At the ωB97M-V/SMD//B3LYP-D4 level, the aqueous cleavage of the In-N bond of InCl2(H2O)-NHIn(OH)2(H2O) (a cluster model of InN) by HCl (3 further explicit waters, etchant at 1 mol/L, its parts already together, a path on which the metal first binds the new group) (remark: this method missed its lab check; the change with temperature is unreliable; the metal has fewer neighbors than in many solids, so may react far more easily than its film; the metal may hold too few waters; ωB97M-V's barriers on metals are below measured ones; forms with a further bridge, which can be much lower, were left out) shows an activation free energy at 80 °C (largest rise from the reactants or any earlier minimum) of 67.6 kJ mol⁻¹ and a log10(k$_{Eyring}$/s⁻¹) per bond at 80 °C with 1 mol/L pre-associated etchant of 2.9.

According to optB88-vdW//rev-vdW-DF2, the reaction 5 Ti(C6H6)2(g) + 3/2 Si3H8(g) → Ti5Si3(s) + 10 C6H6(g) + 3 H2(g) + 3/2 SiH4(g) (remark: this method missed its lab check, putting depositions too far uphill) has an electronic energy change of the reaction, ΔE of -6.37 eV, a thermodynamic driving force as ΔG of reaction at 200 °C, each gas at 1 bar of -10.98 eV, a thermodynamic driving force as ΔG of reaction at 300 °C, each gas at 1 bar of -11.93 eV and a thermodynamic driving force as ΔG of reaction at 400 °C, each gas at 1 bar of -12.86 eV.

According to PBEsol on HSE06 geometries, C on Al's site next to C on Al's site in alpha-Al2O3 (R-3c) (charge +3, spin 1/2, about C1 symmetry, nucleus: Al with 6 O at 1.81 to 2.19 Å, 1.9 Å from the atom with the most spin) has a ²⁷Al C$_Q$ of -4.56 MHz and a net unpaired spin inside the atomic Voronoi polyhedron of -0.003 electrons.

At the BEEF-vdW on rev-vdW-DF2 geometries level, an ordered monolayer of the sulfonic acid C18H38O3S (R-SO3H → RSO3* + H*, R = octadecyl, H* on a surface anion) on bare AlN(10-10) (4.32 molecules per nm², 2 per cell) (remark: this kind of calculation missed its lab check; such changes were mostly too negative) shows a coating-induced work function change Δφ from the vacuum level shift under flat-band conditions of -0.61 eV.

According to PBEsol ΔSCF on r²SCAN+rVV10 geometries, a C atom (in C10H15Sr; bonded to 3 H and C; one of 5 alike) of reacted Sr(C5Me5)2 (split into C10H15Sr (on O) and C10H16 (with H from the slab, with no bond to the surface)) on (101) surface of α-cristobalite SiO$_2$ with a single-silanol density of 4.9 nm⁻² (surface coverage 0.61 nm⁻²) (remark: not checked against measurements; other products may be lower) has a core-level C 1s binding-energy shift (relative to C bonded to 3 H and C in gaseous Sr(C5Me5)2) of -0.45 eV.

According to r²SCAN ΔSCF on HSE06 geometries, a Si atom (bonded to 4 Si at 2.34 to 2.56 Å; 2.1 Å from the defect's centre; 6.3 Å into the Si from the interface) at a Si vacancy (charge -2; 7.7 Å into the Si from the interface) in a stack of 1.5% biaxially compressed SiO$_2$/Si(001) (remark: atoms' shifts narrowly missed their lab check; one small model of the interface; the frozen core made Si's shifts 12% too large in test molecules) has a Si 2p binding energy shift with respect to the same atom without the defect of -0.97 eV.

At the r2SCAN meta-GGA level, a single interstitial Ag atom in a-Si$_4$O$_5$N$_2$ (q = +1 e, averaged over the simulation cells) (remark: a learned potential made the glass) shows a Bader charge of Ag at the start of migration of 0.67 e, a M$_{tot}$ at the migration IS of 0.0 μB, a d$_{min}$(Ag–X), X = any atom, migration initial state of 2.25 Å and a host strain energy at the start of the migration path of 0.33 eV.

At the r²SCAN on HSE06 geometries level, a defect pair of a substitutional magnesium impurity at the zinc site and a substitutional tungsten impurity at the indium site in monoclinic IGZO (P2/m, no. 10) (Ga and Zn ordered in rows, charge +1, spin 1, on the In site with 6 O at a mean 2.19 Å, about C1 symmetry, nucleus: Zn with 4 O at 1.96 to 2.04 Å, 3.55 Å from the atom with the most spin) (remark: sensitive to the k-mesh; the isotropic part lacks core polarization) shows an a$_{iso}$(⁶⁷Zn) of 3.28 MHz and a b(⁶⁷Zn) (hyperfine convention A∥ = a + 2b) of 0.17 MHz.

According to ωB97M-V/SMD//B3LYP-D4, the aqueous cleavage of the Si-Si bond of Si(OSiH3)2(SiH3)-SiH3 (a cluster model of silicon under its native oxide) by F⁻ (3 additional explicit water molecules, 1 M etchant, associative mechanism) (remark: this method missed its lab check; no saddle was found, so a constrained structure stands in for it; in ωB97M-V/SMD it lies below a neighboring minimum, so is no barrier from that side) has a ΔG‡(TS1) vs. separated reactants (Si–F formation, 25 °C) of 19.4 kJ mol⁻¹.

According to r2SCAN meta-GGA, a single interstitial Sr atom in a-HfO$_2$ (charge state +2, averaged over the lowest-energy site in each cell) (remark: a learned potential made the glass) has a net Bader charge of Sr of 1.60 e and a total magnetization of 0.0 μB.

According to HSE06 ΔSCF on r²SCAN+rVV10 geometries, an N atom (in H3N2; bonded to 2 H and N, and to Ti of the surface; accepting an H bond from O) of the adsorbed product of the step OH* + N2H4 → NHNH2* + H2O on anatase TiO$_2$(001) hydroxylated to 4.7 terminal OH groups/nm² (surface coverage 0.78 nm⁻²) (remark: the real surface's full reconstruction is left out; the product may have lower forms) has a N 1s binding energy (referenced to the vacuum level of the adsorbate-free surface, calibrated to one measured line) of 406.38 eV.

According to r2SCAN meta-GGA, an O atom (bonded to 3 Ga; 2.43 Å from the defect) at interstitial H (charge +1; as a hydroxyl; nearest metals Ga at 2.5 Å, In at 2.7 Å, In at 3.0 Å, Zn at 3.0 Å and Ga at 3.1 Å) in amorphous phase of In-Ga-Zn-O with 1:2:1 cation stoichiometry (remark: such values missed their lab check; a learned potential made the glass) has a ¹⁷O quadrupolar coupling constant C_Q of 3.99 MHz and an electric field gradient asymmetry parameter of 0.39.